Simulation summary

PbMg2SiPAs3 [P1, No. 1]
functional: PET-OMAD-S (machine-learned potential)
G_Hill: 20.56 GPa
Hill Young's modulus EH: 54.60 GPa
Voigt-Reuss-Hill Poisson ratio ν_VRH: 0.328
speed of sound (longitudinal, polycrystalline): 4.264 km/s
shear sound speed (polycrystalline): 2.157 km/s
Debye temperature derived from elastic moduli: 245.1 K

In2Al4N3P3 [P3m1]
functional: DFT (PBEsol)
G_Hill: 45.77 GPa
Hill Young's modulus EH: 120.2 GPa
C11: 167.5 GPa
C12: 78.53 GPa
C13: 66.60 GPa
C33: 211.4 GPa

VLaO4 [I4_1/a, No. 88], I41/a before relaxation
functional: PET-OMAD-S (machine-learned potential)
G_Hill: 17.80 GPa
Hill Young's modulus EH: 50.90 GPa
total-energy difference E − E_I41/amd: 46.90 meV atom⁻¹
Voigt-Reuss-Hill Poisson ratio ν_VRH: 0.430
speed of sound (longitudinal, polycrystalline): 5.277 km/s
shear sound speed (polycrystalline): 1.853 km/s

FrRb2I2Br [Cm]
functional: PET-MAD-S 1.6 (machine-learned potential)
G_Hill: 4.92 GPa
Hill Young's modulus EH: 12.57 GPa
highest Γ-point phonon frequency of the simulation cell: 88.05 cm-1
excess enthalpy over a mechanical mixture of P-3m1 FrRb2Br3 and P-3m1 FrRb2I3: 4.156 meV atom⁻¹
Voigt-Reuss-Hill Poisson ratio ν_VRH: 0.279
speed of sound (longitudinal, polycrystalline): 2.023 km/s